First-principles data

RPBE//r2SCAN+rVV10 predicts that the reaction H* + H* → H2(g) (recombinative desorption) at two neighbouring top atoms (N-H and N-H) on GaN (000-1) face covered with adsorbed hydrogen (H on 3 of every 4 surface atoms, 1.05 nm² slab cell) (remark: not checked against measurements) has a reaction energy ΔEr to the isolated products of 4.53 eV.

rev-vdW-DF2 predicts that loss of one F atom from adsorbed SiHF to the surface, forming SiH* and F*, on Si-terminated NbSi2(10-12) (remark: not checked against measurements; the surface itself rearranges) has a reaction energy for separately adsorbed reactants and products of -0.08 eV.

rev-vdW-DF2 predicts that HCHO* → CH2* + O* on Ir(111) (remark: not checked against measurements) has a reaction energy for separately adsorbed reactants and products of -0.17 eV.

r2SCAN+rVV10 gives the reaction MoF6 → MoF5* + F* at a full inhibitor layer of trimethoxy(propyl)silane (bound by Si(nPr)(OMe)3 + H* → SiC5H13O2* + CH4O; 2.8 per nm²) on amorphous SiO2 with 4.1 OH/nm² (surface cell area 1.45 nm²) (remark: not checked against measurements; includes a rearrangement of the surface; one patch of a glass that a learned potential made; the slab has a lower form) a ΔE, separated reactants → adsorbed products of -0.07 eV.

r2SCAN+rVV10//rev-vdW-DF2 gives the ring opening of cyclic C6* to a C6* chain on the Al-terminated Al3Ta(110) surface (chain-C6: a chain of bare carbon atoms, ring-C6: a ring of bare carbon atoms) (remark: not checked against measurements) a reaction energy for separately adsorbed reactants and products of -1.06 eV.

ωB97M-V//r2SCAN+rVV10 predicts that the reaction O-H* + Hf(MeCp)2Me(OMe) → O-Hf(MeCp)2Me* + MeOH (Hf(MeCp)2Me(OMe) = methoxo(methyl)bis(methylcyclopentadienyl)hafnium) at a full inhibitor layer of acetic acid (bound by AcOH + OH* → C2H3O2* + H2O; 6.7 per nm²), less one molecule per cell, on amorphous HfO2 with 6.7 OH/nm² (surface cell area 1.19 nm²) (remark: not checked against measurements; a surface atom is drawn up, over an unknown barrier; one patch of a glass that a learned potential made; other bonds change too) has an energy of the separated products relative to the separated reactants of 0.02 eV.

RPBE//r2SCAN+rVV10 gives the etch step *MoCl + *Cl → MoCl2(g) (the Mo is an adatom, and takes Cl from the terrace) on (110) surface of molybdenum carrying 0.9 Cl per nm² on the terrace (1.12 nm² supercell) (remark: not checked against measurements; the initial surface has a lower form) an E(adsorbed product, lowest form found) − E(reactant state) of -0.42 eV.

optB88-vdW//r2SCAN+rVV10 predicts that the reaction Ta(NtBu)(NMe2)3 → C10H26N4Ta* + H* (by C-H scission; Ta(NtBu)(NMe2)3 = (tert-butylimido)tris(dimethylamido)tantalum) at a full inhibitor layer of butanethiol (bound by BuSH → C4H9* + S* + ½ H2; 2.7 per nm²), less one molecule per cell, on bare W(110) slab (surface cell area 1.48 nm²) (remark: not checked against measurements; the inhibitors move aside, over an unknown barrier) has a ΔE, separated reactants → adsorbed products of -1.61 eV.

optB88-vdW//rev-vdW-DF2 predicts that the elementary step *Ni(tmeda)Cl2 + *Al(CH3)2 → *Ni(tmeda)Cl + *Al(CH3)2Cl on NiAl(110) (Al/Ni-terminated) (tmeda: tetramethylethylenediamine) (remark: this method puts whole depositions too far uphill) has a reaction energy for separately adsorbed reactants and products of -1.15 eV.

rev-vdW-DF2//r2SCAN+rVV10 gives the reaction [C2H3O2]* + Hf(NEtMe)4 → NEtMe* + [C2H3O2]Hf(NEtMe)3 (Hf(NEtMe)4 = tetrakis(ethylmethylamido)hafnium) at a full inhibitor layer of acetic acid (bound by AcOH + NH2* → C2H3O2* + NH3; 4.3 per nm²) on amorphous Si3N4 surface with 4.3 NH2 nm⁻² and 4.3 NH nm⁻² (surface cell area 1.16 nm²) (remark: not checked against measurements; its edge-sharing tetrahedra may be unusually reactive; one patch of a glass that a learned potential made; the slab has a lower form) a ΔE, separated reactants → adsorbed products of -1.27 eV and an energy of the separated products relative to the separated reactants of -0.63 eV.

RPBE//rev-vdW-DF2 gives the formation of Co(CO)3* and CO* from Co(CO)4* on the Si-terminated (111) face of CoSi2 precoated with silicon at 16.1 at./nm² (supercell area of 1.12 nm²) (remark: this method puts whole depositions too far uphill) a reaction energy for separately adsorbed reactants and products of 0.72 eV.

rev-vdW-DF2//r2SCAN+rVV10 predicts that the etch step (*Ge)(*Si)SiH2 + H(g) → (*Si)SiH3 + *Ge• (H• breaking the Si-Ge back bond, from the Si side; once the site has reacted with 1 H2) on Si0.5Ge0.5(100)-(2×1), with one H on each dimer atom (at a site where one Si atom starts bonded to H at 1.49, H at 1.49, Si at 2.35, Ge at 2.39 Å, 1.22 nm² cell) (remark: not checked against measurements; one random arrangement of the alloy) has an energy change from the separated reactants to the product of -1.32 eV.

HSE06-D3(BJ)//r2SCAN+rVV10 gives the etch step (*Si)2SiF2 + H2O(g) → (*Si)SiF2(OH) + *SiH (H2O breaking the Si-Si back bond; once the site has reacted with 1 F2) on F-Si(111) surface with each top Si atom singly terminated (cell area 1.15 nm²) (remark: not checked against measurements; an adsorbed atom starts beneath the surface; other bonds change too) an E_rxn (product minus isolated reactants) of -0.74 eV.

RPBE//rev-vdW-DF2 predicts that the SiHOH_ads → OH_ads + SiH_ads step on the Ru/Si-terminated surface of CsCl-type RuSi(110) (remark: not checked against measurements) has a reaction energy for separately adsorbed reactants and products of 0.83 eV.

RPBE//rev-vdW-DF2 gives the reaction CHCHCHC* → CCHCHC* + H* on Ru(10-11) (remark: not checked against measurements) a reaction energy for separately adsorbed reactants and products of -0.38 eV.

optB88-vdW//rev-vdW-DF2 predicts that the elementary step CH2C(O)CHNC* + * → CH2C(CH)O* + CN* on Cu(111) (remark: not checked against measurements) has a reaction energy for separately adsorbed reactants and products of 0.38 eV.

HSE06-D3(BJ)//r2SCAN+rVV10 predicts that the reaction O-H* + O-GaMe2* → (O)2GaMe* + CH4 (later ligand exchange; following O-H* + GaMe3 → O-GaMe2* + CH4; the grafted Ga is bonded to one O and one OH of the surface) on hydroxylated rutile SnO2(110) with 4.7 terminal OH and 4.7 bridging OH per nm² (1.29 nm² supercell) (remark: not checked against measurements; other bonds change too; sensitive to the slab's thickness) has a reaction energy ΔEr to the isolated products of 0.77 eV, an energy of reaction to the adsorbed products (desorption not included) of 0.72 eV and an energy needed to release the adsorbed product into the gas phase of 0.04 eV.

r2SCAN+rVV10//rev-vdW-DF2 predicts that the reaction Si2H6* + Br* → SiH3SiH2* + HBr* on Si-terminated C54-TiSi2(111) precovered with 8.8 Br per nm² (1.36 nm² cell) (remark: not checked against measurements; the surface itself rearranges; an adsorbed state may be short-lived; the layer rearranges into a higher form than its reference, and a lower one may exist; the layer has a lower arrangement that the search missed; the search may have missed a lower arrangement of the layer; may include a further rebuilding of the surface; the layer is metastable) has a reaction energy for separately adsorbed reactants and products of 1.40 eV.

RPBE//r2SCAN+rVV10 predicts that the reaction O-H* + Hf(NEtMe)4 → O-Hf(NEtMe)3* + HNEtMe (first ligand exchange) on hydroxylated wurtzite ZnO(0001) with 5.6×10¹⁴ cm⁻² bridging OH groups (1.08 nm² supercell) (remark: not checked against measurements; other bonds change too; the polar slab has an unscreened field) has an overall reaction energy, from separated reactants to separated products of -0.75 eV, an E_rxn with the gaseous product still adsorbed, relative to the separated reactants of -0.20 eV and an energy needed to release the adsorbed product into the gas phase of -0.55 eV.

rev-vdW-DF2 gives the reaction AlH2(iPr-amd)* → AlH(iPr-amd)* + H* on Al-terminated θ-CuAl2(001) (iPr-amd: N,N'-diisopropylacetamidinate) (remark: this method puts whole depositions too far uphill) a reaction energy for separately adsorbed reactants and products of 0.27 eV.

rev-vdW-DF2 gives decomposition of adsorbed Al(CH2CHCH2)I2 to adsorbed AlI2 and adsorbed CH2CHCH2 on Al/Ir-terminated IrAl(110) (remark: this method puts whole depositions too far uphill) a reaction energy for separately adsorbed reactants and products of -0.02 eV.

r2SCAN+rVV10//rev-vdW-DF2 gives the reaction Ta((CH3)3CN)(N(CH3)2)2* → Ta(N(CH3)2)2* + (CH3)3CN* on N-terminated ε-TaN(10-11) (remark: this method puts whole depositions too far uphill) a reaction energy for separately adsorbed reactants and products of 0.06 eV.

HSE06-D3(BJ)//r2SCAN+rVV10 gives the reaction In (adatom) + Ga (top layer) → In (top layer) + Ga (adatom) (an adatom's exchange into the top layer) on unpassivated clean GaN(10-10) surface (1.32 nm² supercell) (remark: not checked against measurements) an energy of reaction of 0.87 eV.

rev-vdW-DF2 gives the reaction SiH2I2* → SiHI2* + H* on Si-terminated TaSi2(10-12) (remark: not checked against measurements) a reaction energy for separately adsorbed reactants and products of -0.46 eV.